DFT results

* substitutional Nb on the Ta site in amorphous Ta4N, mean across local environments, one per site: RPBE on r²SCAN geometries (remark: not checked against measurements; a learned potential made the glass) substitution energy (against bulk Nb and bulk Ta) -0.02 eV
* rearranged form of fluorinated α-Al2O3(1-102), with terminal F and bridging F, after adsorbing 6.6 HF per nm², removal of one surface atom as AlF3(g), A = 1.22 nm² per surface cell: HSE06//r²SCAN+rVV10 (remark: not checked against measurements; a rebuilt layer, which a real surface needn't reach; an upper bound) removal energy (at the easiest site found, with any ligands taken from the surface) 2.53 eV
* amorphous Ga-Zn mixed oxide with a molar Ga-to-Zn ratio of 1:5, O atom (bonded to 4 Zn; 3.78 Å from the defect) at an O vacancy holding one H (charge +1; as H on metal; the missing O was bonded to 5 Zn; nearest metals Zn at 2.1 Å, Zn at 2.1 Å, Zn at 2.4 Å, Zn at 2.4 Å and Zn at 2.8 Å): HSE06 on r²SCAN geometries (remark: such values missed their lab check; a learned potential made the glass) quadrupole coupling C_Q of ¹⁷O 3.34 MHz
* aqueous speciation reaction [Ge(H2PO4)2(OH)2(H2O)] + H2O = [Ge(H2PO4)2(OH)3(H2O)]^- + H^+, ligand, in any protonation state: phosphate: r²SCAN-D4/SMD//B3LYP-D4 with 12 explicit outer waters (remark: the same calculation in ωB97M-V/SMD missed its lab check; the method's mean absolute error on like measurements is 2.6 log units; a species may have a lower form) pKa at 25 °C -0.5
* a free-standing (-111) film of 6 cation layers cut from monoclinic (P21/c) Hf0.5Zr0.5O2, Hf and Zr in alternate planes, 2×1 cell, bare, doped with 2 Y for Hf and 1 O vacancy per 88 Å² cell, dopants in the middle layers: r²SCAN+rVV10 (remark: not checked against measurements) solution energy (taking up bixbyite Y2O3 and giving off monoclinic HfO2) 0.797 eV per Y, magnitude of the change on doping in the vacuum-level step 0.18 eV
* conversion of adsorbed AlI2 and adsorbed NiCl2 into adsorbed AlClI2 and adsorbed NiCl on Al-terminated Ni2Al3(10-11): rev-vdW-DF2 (remark: this method puts whole depositions too far uphill) reaction energy (each species adsorbed separately) -0.33 eV
* anatase titanium(IV) oxide, Cu atom occupying a Ti lattice site, M_tot = 5 μ_B at q = +2, M_tot = 4 μ_B at q = +1: HISS (remark: the same atoms are lower as another defect; a lower electronic state was found; such values missed their lab check) vertical emission energy if radiative (electron capture at charge +2) 2.19 eV
* cubic Sc2O3 in Ia-3, In migration by the vacancy mechanism, path: the lowest for long-range travel, on Sc's site, paired with a vacancy of Sc, charge -3: HSE06 hybrid DFT (remark: a rival form or path lies close; not checked against measurements) migration volume (positive if pressure raises the barrier) -0.2 Å³, slope of the migration barrier with tensile biaxial strain in the (001) plane (minimum over orientations) -67 meV/%, slope of the migration barrier with tensile biaxial strain in the (001) plane (maximum over orientations) 84 meV/%, slope of the migration barrier with tensile strain under uniaxial stress along [110] (minimum over orientations) -55 meV/%, slope of the migration barrier with tensile strain under uniaxial stress along [110] (maximum over orientations) 101 meV/%
* adsorbate-free Mo(110), Si atom (bonded to 2 F, and to 3 Mo of the surface) of intact adsorbed SiF2, adsorbed at a surface density of 0.89 × 10¹⁴ per cm²: RPBE ΔSCF on r²SCAN+rVV10 geometries (remark: its lab check passed, but had no case like this) core-level Si 2p3/2 binding energy (from the Fermi level, calibrated to one measured line) 100.46 eV
* (2×1)-reconstructed Ge(100) carrying one Cl on every dimer atom, etch step Br(g) → Br (on the site's own Ge), with none of the surface's bonds parted (the first reaction of Br• near the Ge-Ge dimer bond of (*Ge)2(*GeCl)GeCl), A = 1.28 nm² per surface cell: HSE06-D3(BJ)//r²SCAN+rVV10 (remark: not checked against measurements; without the halogen atom's spin-orbit coupling) adsorption energy before reaction (negative if bound) -0.23 eV
* Cl/Si(100)-(2×1) (1 ML, one Cl per dimer atom), C atom (in C4H11N; bonded to 3 C and N) of reacted tBuNH2 (bonded to the surface, from which Cl came loose), adsorbed at a surface density of 0.85 × 10¹⁴ per cm²: HSE06 ΔSCF on r²SCAN+rVV10 geometries (remark: other products may be lower) core-level C 1s binding energy (from the vacuum level of the adsorbate-free surface, calibrated to one measured line) 292.20 eV
* Si3N4/GaN (polar faces), N atom (bonded to 3 Ga at 1.81 to 1.89 Å; 2.7 Å from the defect's centre; 1.2 Å into the GaN from the interface at the N face (000-1) of GaN) at an N vacancy (charge +3; 3.3 Å into the GaN from the interface at the N face (000-1) of GaN) in a stack: r²SCAN ΔSCF on HSE06 geometries (remark: atoms' shifts narrowly missed their lab check; one small model of the interface; a final state kept from drawing electrons into an empty level) core-level N 1s binding-energy shift (relative to the mean line inside the GaN without the defect) 0.74 eV